Calculations on orthorhombic AgZnGa₃ intermetallic (Cmcm, no. 63) with DFT (r2SCAN) yield a Ga 4p PDOS per atom integrated over occupied states of 2.3 and a Ga 4p-band center vs. EF (occupied states) of -3.96 eV.
With r2SCAN+rVV10, we obtain for triclinic C₂₀H₂₂N₄O₆S₂ (P1̄, no. 2) a pressure coefficient of the band gap dE_g/dP of -33.0 meV/GPa, a computed hydrostatic deformation potential of the gap (dE_g/dlnV) of 0.42 eV, a computed direct band gap deformation potential ∂Eg,dir/∂ln V of 0.38 eV and a bulk modulus B of 12.6 GPa.
With DFT (r2SCAN), we obtain for monoclinic yttrium gallium sulfide (Y₆Ga₂S) (P2₁/c, no. 14) an Y 4d PDOS per atom integrated over occupied states of 2.0, an Y 4d-band center vs. EF (occupied states) of -1.63 eV, a Ga 4s PDOS per atom integrated over occupied states of 1.2, a Ga 4s-band center vs. EF (occupied states) of -6.16 eV, a Ga 4p PDOS per atom integrated over occupied states of 2.7 and a Ga 4p-band center vs. EF (occupied states) of -1.45 eV.
Calculations on orthorhombic LaCuSn₃ intermetallic (Cmmm, no. 65) with DFT (r2SCAN) yield an interband ε2 at 0.5 eV of 93, an interband ε2 at 0.75 eV of 46, an interband ε2 at 1 eV of 33, an interband ε2 at 1.25 eV of 28, an interband ε2 at 1.5 eV of 25 and an interband ε2 at 2 eV of 20.
Calculations on Sc2Ni3Cu (P63/mmc) with DFT (r2SCAN) yield a Sc 3d PDOS per atom integrated over occupied states of 1.9, a Sc 3d-band center vs. EF (occupied states) of -2.30 eV, a Ni 3d PDOS per atom integrated over occupied states of 8.9, a Ni 3d-band center vs. EF (occupied states) of -2.03 eV, a Cu 3d PDOS per atom integrated over occupied states of 9.7 and a Cu 3d-band center vs. EF (occupied states) of -3.49 eV.
Calculations on tetragonal PdPtCu₂ intermetallic (P4/mmm, no. 123) with DFT (r2SCAN) yield a mean interband ε″ (800–2500 nm) of 27.
With DFT (r2SCAN), we obtain for orthorhombic Zr₃Ir₂CuGa₂Al (Amm2, no. 38) an interband ε2 at 3 eV of 16 and an interband ε2 at 5 eV of 12.
Calculations on orthorhombic YRuGa intermetallic (Pnma, no. 62) with DFT (r2SCAN) yield a bulk modulus K of 115 GPa.
With hybrid DFT (HSE06), we obtain for monoclinic C₁₈H₆Br₂N₂O₂ (P2₁/c, no. 14) a computed bandgap energy of 1.89 eV.
Calculations on trigonal sodium strontium yttrium chloride (NaSrYCl₆) (P3̄1c, no. 163) with r2SCAN+rVV10 yield an electric field gradient Vzz at Na of 0.191 ×10²¹ V/m², a Na quadrupolar asymmetry parameter ηQ of 0.00, a Na NQCC (absolute value) of 0.482 MHz, a highest nuclear quadrupole resonance frequency of sodium of 0.241 MHz, an electric field gradient Vzz at Sr of 2.97 ×10²¹ V/m² and a Sr quadrupolar asymmetry parameter ηQ of 0.00.
Calculations on orthorhombic titanium indium nitride (Ti₃InN) (Cmcm, no. 63) with DFT (r2SCAN) yield a mean Ti Bader volume of 11.9 Å³, a mean In Bader volume of 27.3 Å³ and a mean N Bader volume of 11.9 Å³.
Calculations on cubic platinum silver antimonide (Pt₆AgSb) (Fm3̄m, no. 225) with DFT (r2SCAN) (remark: metallic, and in good metals electrons carry most of the heat) yield a bulk modulus divided by modulus of rigidity of 4.13, a longitudinal sound velocity vL of 4.00 km s⁻¹, a speed of sound (transverse waves) of 1.71 km s⁻¹, a vm of 1.93 km s⁻¹, a T_Debye of 228 K and a κ_min of 0.65 W/(m·K).
Calculations on orthorhombic Y₃PdPt₂InSn₂ (Amm2, no. 38) with DFT (r2SCAN) yield a free-carrier plasma frequency of 3.61 eV, a √⟨v_F²⟩ of 5.44 ×10⁵ m/s, a ρ0λ product of 21.2 ×10⁻¹⁶ Ω m², a smallest intraband plasma frequency of 2.51 eV, a largest principal value of ωp of 5.08 eV and a ρ × λ (best axis) of 11.1 ×10⁻¹⁶ Ω m².
With hybrid DFT (HSE06), we obtain for monoclinic silver chromium sulfide (AgCr₂S₄) (P2/m, no. 10) a computed bandgap energy of 0.00 eV.
With DFT (r2SCAN), we obtain for hexagonal vanadium manganese boride (VMnB) (P6̄2m, no. 189) a free-carrier plasma frequency of 2.28 eV, a √⟨v_F²⟩ of 2.65 ×10⁵ m/s, a ρ0λ product of 26.0 ×10⁻¹⁶ Ω m², a smallest intraband plasma frequency of 1.98 eV, a largest principal value of ωp of 2.78 eV and a ρ × λ (best axis) of 16.1 ×10⁻¹⁶ Ω m².
Calculations on trigonal Mg₄Ag₂Zn₃ intermetallic (P3̄m1, no. 164) with DFT (r2SCAN) yield a N(EF) of 0.25 per eV per atom.
Calculations on BaCaAg17 (R3m) with DFT (r2SCAN) yield a Ca NQCC (absolute value) of 0.596 MHz and a highest nuclear quadrupole resonance frequency of calcium of 0.128 MHz.
With r2SCAN+rVV10, we obtain for rhombohedral barium zirconium arsenide (BaZrAs₂) (R3̄m, no. 166) an interband ε2 at 0.5 eV of 3.1, an interband ε2 at 0.75 eV of 7.0, an interband ε2 at 1 eV of 17, an interband ε2 at 1.25 eV of 19, an interband ε2 at 1.5 eV of 16 and an interband ε2 at 2 eV of 12.
Calculations on tetragonal indium telluride (In₃Te) (I4/mmm, no. 139) with r2SCAN+rVV10 yield a N(EF) of 0.32 per eV per atom.
With DFT (r2SCAN), we obtain for orthorhombic zinc silicate (Pnma, no. 62) (remark: elastically unstable) an elastic constant C44 of 42.7 GPa, an elastic constant C55 of 53.1 GPa and an elastic constant C66 of -4.9 GPa.
With DFT (r2SCAN), we obtain for NdPd2O4 (I41/a) an interband ε2 at 0.5 eV of 9.7, an interband ε2 at 0.75 eV of 4.1, an interband ε2 at 1 eV of 3.2, an interband ε2 at 1.25 eV of 3.3, an interband ε2 at 1.5 eV of 2.0 and an interband ε2 at 2 eV of 0.71.
Calculations on orthorhombic vanadium gold silicide (V₁₂AuSi₃) (Pmmm, no. 47) with DFT (r2SCAN) yield a bulk modulus K of 179 GPa.
Calculations on PtAuZn2 (I4/mmm) with DFT (r2SCAN) yield an average net Bader charge per Pt atom of -0.73 e, an average net Bader charge per Au atom of -0.50 e and an average net Bader charge per Zn atom of 0.62 e.
With DFT (r2SCAN), we obtain for monoclinic Ca₃CuSn₃ intermetallic (C2/m, no. 12) an elastic constant C44 of 35.4 GPa, an elastic constant C55 of 35.1 GPa, an elastic constant C66 of 25.2 GPa, an elastic constant C15 of 4.4 GPa, an elastic constant C25 of 2.7 GPa and an elastic constant C35 of -0.9 GPa.
With DFT (r2SCAN), we obtain for monoclinic CuMg(SeO₄)₂ (P2₁/c, no. 14) a modulus of rigidity (G) of 37.4 GPa, an E-modulus of 92.7 GPa, a Poisson ratio (ν) of 0.24, a crystallographic density Dx of 4.11 g/cc, a bulk modulus B of 51.8 GPa and a Ranganathan–Ostoja-Starzewski anisotropy index of 0.83.
With r2SCAN+rVV10, we obtain for Ag3ReBr2Cl6 (C2/m) an electric field gradient Vzz at Re of -2.02 ×10²¹ V/m², a Re quadrupolar asymmetry parameter ηQ of 0.98, a Re NQCC (absolute value) of 94.8 MHz, a highest nuclear quadrupole resonance frequency of rhenium of 25.2 MHz, an electric field gradient Vzz at Br of -24.5 ×10²¹ V/m² and a Br quadrupolar asymmetry parameter ηQ of 0.67.
Calculations on triclinic C₂₂H₂₄CuN₆O₁₀ (P1̄, no. 2) with r2SCAN+rVV10 yield a formation energy from the elements of -0.40 eV atom⁻¹.
Calculations on orthorhombic La₅NiSn₂ intermetallic (Pbam, no. 55) with DFT (r2SCAN) yield an elastic constant C44 of 36.8 GPa, an elastic constant C55 of 29.8 GPa and an elastic constant C66 of 18.7 GPa.
With DFT (r2SCAN), we obtain for orthorhombic calcium nickel platinum boride (CaNiPt₃B) (Cmmm, no. 65) a free-carrier plasma frequency of 2.90 eV, a √⟨v_F²⟩ of 3.23 ×10⁵ m/s, a ρ0λ product of 22.1 ×10⁻¹⁶ Ω m², a smallest intraband plasma frequency of 2.76 eV, a largest principal value of ωp of 3.03 eV and a ρ × λ (best axis) of 19.7 ×10⁻¹⁶ Ω m².
Calculations on orthorhombic scandium rhodium boride (ScRhB₄) (Cmmm, no. 65) with DFT (r2SCAN) yield a free-carrier plasma frequency of 3.86 eV, a √⟨v_F²⟩ of 5.41 ×10⁵ m/s, a ρ0λ product of 18.6 ×10⁻¹⁶ Ω m², a smallest intraband plasma frequency of 3.34 eV, a largest principal value of ωp of 4.58 eV and a ρ × λ (best axis) of 13.9 ×10⁻¹⁶ Ω m².
Calculations on tetragonal ZrPt₇ intermetallic (I4/mmm, no. 139) with DFT (r2SCAN) (remark: metallic, and in good metals electrons carry most of the heat) yield a bulk modulus divided by modulus of rigidity of 3.33, a longitudinal sound velocity vL of 4.26 km s⁻¹, a speed of sound (transverse waves) of 1.97 km s⁻¹, a vm of 2.22 km s⁻¹, a T_Debye of 264 K and a κ_min of 0.72 W/(m·K).
With DFT (r2SCAN), we obtain for RbTl2SbO4 (Cm) a Sb NQCC (absolute value) of 66.8 MHz and a highest nuclear quadrupole resonance frequency of antimony of 19.4 MHz.